Compound  Space group  System  Functional  Remark  Result
the gas-phase dissociation GeCl(NH2)2 → GeCl(NH2) + NH2  -  -  B2GP-PLYP-D3(BJ)//ωB97X-D3(BJ)  not checked against measurements  bond dissociation energy at 0 K 1.42 eV
gaseous InH2(PH3)⁺  -  singlet, cation of: dihydrido(phosphine)indium  ωB97X-D3(BJ)  -  zero-point energy 1.077 eV; highest harmonic wavenumber 2554 cm-1
bare (0001)-oriented ruthenium surface  -  surface Ru atom (bonded to 9 Ru, and to Cl of the adsorbate; level with the adsorbate-free surface's top heavy atom; one of 3 alike) beside reacted AlMe2Cl (split into CH3Al (on Ru), CH3 (on Ru) and Cl (on Ru)), at a coverage of 0.99/nm²  r2SCAN ΔSCF on r2SCAN+rVV10 geometries  its lab check passed, but had no case like this; other products may be lower  core-level Ru 3d5/2 binding energy (from the Fermi level, calibrated to one measured line) 279.75 eV; core-level Ru 3d5/2 binding-energy shift (relative to the substrate's own line) -0.25 eV; initial-state part of the Ru 3d5/2 shift (relative to the substrate's own line) -0.19 eV; final-state (screening) part of the Ru 3d5/2 shift (relative to the substrate's own line) -0.06 eV
wurtzite GaN  -  vacancy–F defect pair (Va_{Ga}–F_{N}), charge +1, spin 1, about Cs symmetry, nucleus: N with 3 Ga at 1.87 to 1.88 Å, 3.41 Å from the atom with the most spin  hybrid DFT (HSE06)  the ground state is unsure  net p spin on the atom (in its PAW sphere) 0.095 electrons
unsupported (011) nanosheet comprising 8 cationic layers of orthorhombic Pca21-HfO₂  -  1 by 2 cell, polar axis c, positive face gains 3 F⁻ and negative face has as many O swapped out for F per 74 Å² cell  PBEsol on r2SCAN+rVV10 geometries  not checked against measurements; includes the effect of the field from its faces' net charge; it may have no barrier to the lower form; rough, as the bare film leaves this phase; only metastable  energy change from the bare film (per pair of charges put on the faces, taking up HF and giving off H2O, negative if favorable) -1.917 eV
pristine RuAl (110) facet  -  surface Ru atom (bonded to 6 Al and 4 Ru, and to S of the adsorbate; 0.1 Å above the adsorbate-free surface's top heavy atom) beside reacted BuSH (split into C4H9S (on Ru) and H (on Ru)), at a coverage of 1.00/nm²  r2SCAN ΔSCF on r2SCAN+rVV10 geometries  its lab check passed, but had no case like this; other products may be lower  core-level Ru 3d5/2 binding-energy shift (relative to the substrate's own line) 0.33 eV; initial-state part of the Ru 3d5/2 shift (relative to the substrate's own line) 0.37 eV; final-state (screening) part of the Ru 3d5/2 shift (relative to the substrate's own line) -0.04 eV
CH₃NH₂ on Co/Si-terminated CoSi₂(110)  -  -  optB88-vdW//rev-vdW-DF2  the same calculation in rev-vdW-DF2 missed its lab check on binding energies  harmonic free energy of adsorption at 10 Pa (200 °C) 0.04 eV; harmonic free energy of adsorption at 10 Pa (300 °C) 0.29 eV; harmonic free energy of adsorption at 10 Pa (400 °C) 0.53 eV
HfN  Fm3̄m, No. 225  interstitial O, in 1 bar H₂O + 1 bar H₂, provided no compound precipitates  DFT (r2SCAN)  not checked against measurements  log10 of the solubility in O atoms per host atom (100 °C) -23.0; log10 of the solubility in O atoms per host atom (400 °C) -13.9; log10 of the solubility in O atoms per host atom (800 °C) -9.5
a-HfO₂ between two TiN(001) contacts (5.2 extra O/nm²)  -  Hf atom (bonded to 6 O at 1.96 to 2.45 Å; 5.5 Å into the amorphous HfO2 from the electrode's outer plane) in a stack  r2SCAN ΔSCF  atoms' shifts narrowly missed their lab check; one small model of the interface; the stack has a lower, rebuilt form; the oxide's binding energies are probably too high  difference of the Hf 4f binding energy from that of gaseous HfF4 (the solid's counted from the Fermi level, and the gas's from the vacuum level) -8.87 eV
low-cristobalite SiO₂(101) (NH₂ coverage: 4.9 nm⁻²)  -  band of the scissor of NH2 bonded to Si (the lower in wavenumber of 2 such; 4 modes per cell), 1.6 nm² surface cell  r2SCAN+rVV10  such values missed their lab check in r2SCAN+rVV10; one of several forms of this termination  harmonic wavenumber (intensity-weighted mean) 1560 cm-1; harmonic wavenumber with D in place of H 1170 cm-1
Cl substituting for Ir at the coincidence interface of IrAl(110) with Ta-terminated WC-type TaN(0001)  -  one solute atom per 1.14 nm², matched at 9:16 surface cells, rotated by 5.9°, TaN strained by -0.4% and -4.2%  DFT (r2SCAN)  this method missed its lab check; an idealized interface, with no sites tried inside the TaN; the host has moments that may be an artifact; the conductor would break within itself first  Rice-Wang change in the work of separation per solute atom (negative if embrittling) (solute on the TaN fracture surface) -4.45 eV; change in the work of separation per area (solute on the TaN fracture surface) -0.63 J/m²
W  Im3̄m, No. 229  substitutional P (W site) at the 1/2⟨111⟩ dislocation of edge character, 1/2⟨111⟩(110) slip system, dislocation line along ⟨112⟩, one defect every 7.7 Å along the dislocation  DFT (PBEsol)  the same calculation in r2SCAN missed its lab check  binding energy to the dislocation (positive if they attract) 1.96 eV
reactant complex of the gas-phase oxidative addition Ir(Me-amd)(CO) + HCl → IrH(Me-amd)Cl(CO)  -  singlet; Me-amd: N,N'-dimethylacetamidinate  PW6B95-D3(BJ)//ωB97X-D3(BJ)  not checked against measurements  enthalpy at 298 K relative to the separated reactants -81.4 kJ/mol
zinc-blende BP  F-43m  interstitial O, neutral, 1e20 defects/cm³  HSE06 (partly with r2SCAN force constants) + T-matrix and Boltzmann transport  the same calculation in r2SCAN missed its lab check; from a small supercell, whose images affect the defect strongly  lattice thermal conductivity at 200 K 419 W/(m K); lattice thermal conductivity at 400 K 183 W/(m K); lattice thermal conductivity at 600 K 126 W/(m K)
amorphous-phase InGaZnO₄  -  O atom (bonded to 1 In and 2 Ga; 3.01 Å from the defect) at an O vacancy (charge 0; the missing O was bonded to 3 In and 1 Ga; nearest metals In at 1.5 Å, In at 2.1 Å, Ga at 2.5 Å, In at 2.8 Å and Ga at 3.5 Å)  DFT (r2SCAN)  such values missed their lab check; a learned potential made the glass  quadrupole coupling C_Q of ¹⁷O 5.08 MHz; field-gradient asymmetry η 0.75
α-Si₃N₄  -  interstitial B  r2SCAN with HSE06 band edges  a lower state may be missing; a charge may not be stable; the host's gap may be too narrow  transition level above valence band (-1/-2) 4.04 eV; transition level below conduction band (-1/-2) 2.09 eV; transition level above valence band (-2/-3) 4.16 eV; transition level below conduction band (-2/-3) 1.97 eV
elementary step Al(CH₂CHCH₂)(C₂H₅)* → Al(C₂H₅)* + CH₂CHCH₂* on NiAl(110) with mixed Al/Ni termination  -  -  harmonic transition-state theory on optB88-vdW//rev-vdW-DF2  the same calculation in rev-vdW-DF2 missed its lab check on barriers; no saddle was found on the path  log10 of the forward rate constant in s⁻¹ (200 °C) 8.6; log10 of the forward rate constant in s⁻¹ (300 °C) 9.4; log10 of the forward rate constant in s⁻¹ (400 °C) 9.9; log10 of the backward rate constant in s⁻¹ (300 °C, per site at unit coverages) 10.7
indium zinc oxide (amorphous, 2 In per 1 Zn)  -  O atom (bonded to 2 In and 1 Zn; 3.98 Å from the defect) at an O vacancy holding one H (charge -1; as H on metal; the missing O was bonded to 3 In; nearest metals In at 1.5 Å, In at 2.1 Å, In at 2.4 Å, Zn at 2.4 Å and In at 3.6 Å)  DFT (r2SCAN)  not checked against measurements; a learned potential made the glass; it may ionize in a larger cell; metals trap two of the electrons, and in HSE06 such forms are almost never as stable as charge +1; includes a lasting rearrangement of the glass; without the cell's charged background, about 0.2 eV higher per unit of positive charge; with the core hole its sign may differ  initial-state O 1s binding-energy shift (relative to its element's mean in the defect-free film) -0.41 eV; initial-state O 1s binding-energy shift (relative to the same atom without the defect) 0.06 eV
a-Al₂O₃ (7.2 OH/nm²)  -  reaction Mo(CO)6 → Mo(CO)5* + CO at a full inhibitor layer of acetylacetone (enol) (bound by Hacac + OH* → C5H7O2* + H2O; 3.6 per nm²), less one molecule per cell,, 1.11 nm² supercell, gas pressure 10 Pa  transition-state theory on rev-vdW-DF2//r2SCAN+rVV10  not checked against measurements; one patch of a glass that a learned potential made; the slab has a lower form; with estimated vibrations  log10 of the net rate per site in s⁻¹, ignoring competing reactions (150 °C) -17.2; log10 of the net rate per site in s⁻¹, ignoring competing reactions (250 °C) -13.8; log10 of the net rate per site in s⁻¹, ignoring competing reactions (350 °C) -11.5
Ir/1H-WSe₂ free-standing monolayer with two adjacent top-face Se monovacancies (one Ir atom)  -  adsorbed from above, 79-atom sheet supercell  r2SCAN+rVV10  -  highest filled level relative to the vacuum (on the atom's side) -4.93 eV; lowest empty level relative to the vacuum (on the atom's side) -4.25 eV
amorphous InGaZnO_x (In/Ga/Zn molar ratio 3/1/2)  -  In atom (bonded to 5 O; 3.74 Å from the defect) at an O vacancy (charge +2; the missing O was bonded to 1 In, 1 Ga and 2 Zn; nearest metals Zn at 2.3 Å, In at 2.7 Å, Zn at 2.7 Å, Ga at 2.9 Å and Ga at 3.3 Å)  HSE06 on r2SCAN geometries  such values missed their lab check, which had only other elements; a learned potential made the glass  quadrupole coupling C_Q of ¹¹⁵In 252 MHz
interstitial F at the (111) twin boundary in MnP-type NiSi  -  one solute atom per 1.14 nm²  DFT (PBEsol)  not checked against measurements; the cut leaves faces that lie above the crystal's plain ones  Rice-Wang change in the work of separation per solute atom (negative if embrittling) (solute at its most stable site on either fracture surface) -3.79 eV
CH₃CH₂CH₂_ads on molybdenum (321)  -  -  RPBE//rev-vdW-DF2  the same calculation in rev-vdW-DF2 missed its lab check  formation energy (against CH4(g) and H2(g)) 1.74 eV
gaseous CoO(OH)  -  name: hydroxooxocobalt  ωB97X-D3(BJ)  -  harmonic wavenumber (mode 1 of 6 in ascending order) 89 cm-1; harmonic wavenumber (mode 2 of 6 in ascending order) 136 cm-1; harmonic wavenumber (mode 3 of 6 in ascending order) 504 cm-1; harmonic wavenumber (mode 4 of 6 in ascending order) 689 cm-1; harmonic wavenumber (mode 5 of 6 in ascending order) 872 cm-1; harmonic wavenumber (mode 6 of 6 in ascending order) 3957 cm-1
Ba3Cd2Sb4  C2/m  r2SCAN structure, axes b < c < a  DFT (r2SCAN)  without dispersion, so weakly bound layers or chains may lie too far apart; its Fermi surface is small, so slight doping could change this greatly  product ρλ of resistivity and mean free path (constant mean free path, from the conductivity's mean over directions) 172 ×10⁻¹⁶ Ω m²
gaseous W(CO)3(N2)  -  name: tricarbonyl(dinitrogen)tungsten  ωB97M-V//ωB97X-D3(BJ)  -  ground-state spin multiplicity 1
Ge-Si bond breaking by F⁻(aq) in SiGe modeled as a GeH(SiH₃)F-SiH₃ cluster  -  microsolvated by 3 extra waters, 1 mol/L etchant, associative route  ωB97M-V/C-PCM//B3LYP-D4  this method missed its lab check  Gibbs energy of the reactant complex relative to the separated reactants (25 °C) 22.6 kJ/mol; Gibbs energy of the first transition state relative to the separated reactants (Ge-F forms, 25 °C) 28.8 kJ/mol; Gibbs energy of the first intermediate relative to the separated reactants (adduct, 25 °C) 6.4 kJ/mol; Gibbs energy of the second intermediate relative to the separated reactants (with the bond broken and a new group on the center, 25 °C) 128.9 kJ/mol; Gibbs energy of the third transition state relative to the separated reactants (H transfer, 25 °C) 135.7 kJ/mol; Gibbs energy of the product complex relative to the separated reactants (25 °C) -11.5 kJ/mol
hydrogenated amorphous silicon carbonitride (SiCN:H) with 39% H (modelled as Si36N22C28H54)  -  reaction Si-CH3 + HF → Si-F + CH4 of one molecule with one Si-CH3 bond, at one 1.87 Å bond picked as typical, with the attacked Si bonded to 1 H and 3 C, and the leaving C to 3 H and 1 Si at angles of 105°, 113° and 114° to the bond  rev-vdW-DF2 on r2SCAN+rVV10 geometries  barely checked against measurements; the glass is a bond-switching model; probably about 0.2 eV too low, to judge by coupled cluster on molecules  transition-state energy (relative to the free gas and the empty glass) 1.40 eV; activation barrier (from the molecule's lowest state beside the bond) 1.95 eV
amorphous In-Ga-Zn oxide (In:Ga:Zn = 5:1:6)  -  O atom (bonded to 2 In and 1 Zn; 2.95 Å from the defect) at interstitial H (charge -1; as H on metal; nearest metals In at 1.9 Å, In at 2.0 Å, In at 2.2 Å, Zn at 2.9 Å and In at 3.5 Å)  DFT (r2SCAN)  not checked against measurements; a learned potential made the glass; usually not the lowest form at this charge; includes a lasting rearrangement of the glass; without the cell's charged background, about 0.2 eV higher per unit of positive charge; with the core hole its sign may differ  initial-state O 1s binding-energy shift (relative to its element's mean in the defect-free film) -0.48 eV; initial-state O 1s binding-energy shift (relative to the same atom without the defect) -0.01 eV
P substituting for Al at the Σ3 (112)[1-10] symmetric tilt grain boundary in L12 Al3Sc  -  areal solute density 0.61 atoms/nm²  DFT (PBEsol)  not checked against measurements  segregation energy from the same sort of site in bulk Al3Sc (negative if bound) (most stable site) -1.10 eV
H at the Σ9 symmetric tilt grain boundary with [11̄0] tilt axis and (114) habit plane in fcc Rh  -  lowest-energy interstitial site, one solute atom per 1.23 nm²  DFT (r2SCAN)  this method missed its lab check  segregation energy from an interstitial site in bulk Rh (negative if bound) -0.21 eV
a regular Si-O bond near the interface of nitrided SiO2 on 4H-SiC(11-20)  -  0.7 Å into the amorphous SiO2 from interface 1, total charge 0, reaction: Si-O + HF → Si-F + H-O  r2SCAN+rVV10  one path at one site in one model; an end point may not be fully relaxed; not checked against measurements  forward barrier 1.11 eV; reverse barrier 0.17 eV; reaction energy (final less initial state) 0.95 eV